{"formula": "clean TiN(100)", "case": "reaction C2H5O* + H2O → EtOH + OH* at a full inhibitor layer of ethanol (bound by EtOH → C2H5O* + ½ H2; 6.7 per nm²), 1.78 nm² supercell", "xc": "RPBE//r2SCAN+rVV10", "remark": "r2SCAN+rVV10 missed its lab check on layers' densities and losses; the reference surface relaxed to a lower form", "ΔE‡ (from the adsorbed state) [eV]": 0.19, "saddle-point energy relative to the isolated reactants [eV]": 0.06, "ΔE, separated reactants → adsorbed products [eV]": 0.04, "reaction energy from the separated reactants to the separated products [eV]": -0.32, "energy required to desorb the gaseous product [eV]": -0.37}
{"formula": "Al-doped m-ZrO2 (P21/c), 6.25 cat% Al, with 1.56% compensating O vacancies", "case": "lattice-matched to the polar phase's (001) plane under -3% biaxial strain, own minimum-energy orientation, cation disorder from a single Zr30Al2O63 SQS", "xc": "r2SCAN meta-GGA", "remark": "not checked against measurements", "short lattice constant of the pseudocubic cell [angstrom]": 4.903, "middle pseudocubic lattice parameter [angstrom]": 5.118, "maximum pseudocubic lattice parameter [angstrom]": 5.439}
{"formula": "amorphous Ta2O5 with 4.7 OH per nm²", "case": "tricarbonyl(trimethylenemethane)ruthenium adsorbed on a full inhibitor layer of (dimethylamino)trimethylsilane (bound by SiMe3(NMe2) + H* → SiC3H9* + C2H7N; 3.9 per nm²), 1.27 nm² cell", "xc": "ωB97M-V//r2SCAN+rVV10", "remark": "not checked against measurements; one patch of a glass that a learned potential made; the slab has a lower form", "adsorption energy of the intact molecule, negative when bound [eV]": -0.62}
{"formula": "amorphous InGaZnO4 of low density (5.24 g/cm³)", "case": "O atom (bonded to 1 Ga and 2 Zn; to 1 In, 1 Ga and 1 Zn without the defect; 2.87 Å from the defect) at interstitial H (charge -1; as a hydroxyl; nearest metals Zn at 2.4 Å, Ga at 2.6 Å, In at 2.6 Å, In at 2.7 Å and Ga at 2.9 Å)", "xc": "LAK on r2SCAN geometries", "remark": "such values missed their lab check; a learned potential made the glass; metals trap two of the electrons, and in HSE06 such forms are almost never as stable as charge +1; the sign means little, as η is near 1", "C_Q(¹⁷O) [MHz]": -3.45}
{"formula": "bare Mo(110)", "case": "reaction [C5H7O2]* + MoCp2H2 → H* + [C5H7O2]MoH(C5H5)2* (MoCp2H2 = bis(cyclopentadienyl)dihydridomolybdenum) at a full inhibitor layer of acetylacetone (enol) (bound by Hacac → C5H7O2* + ½ H2; 3.3 per nm²), less one molecule per cell,, 1.54 nm² cell, gas at 10 Pa", "xc": "transition-state theory on optB88-vdW//r2SCAN+rVV10", "remark": "not checked against measurements; from a constrained structure, not a true saddle; with estimated vibrations", "log10[k(250 °C)/s⁻¹] for the adsorbed precursor state reacting": -34.7}
{"formula": "polar orthorhombic (Pca21) HfO2 with Sn on 3.12% of the cation sites", "case": "stress-free, one quasi-random Hf31SnO64 cell, uniform polarization reversal through the tetragonal structure", "xc": "r2SCAN+rVV10", "transition-state cell volume normalised by the number of cation sites [Å³]": 33.19, "calculated bandgap energy (at the transition state) [eV]": 4.8}
{"formula": "PF2* dissociation to PF* + F* at the (111) surface of iridium", "xc": "r2SCAN+rVV10//rev-vdW-DF2", "remark": "not checked against measurements", "reaction energy E_rxn, non-interacting separate adsorbates [eV]": 0.55}
{"formula": "HfSi2", "sg": "Cmcm", "case": "Si on Hf's site", "xc": "r2SCAN meta-GGA", "ΔV_rel, 108-site supercell [Å³]": 2.4, "Bader charge on the Si antisite [e]": 0.04}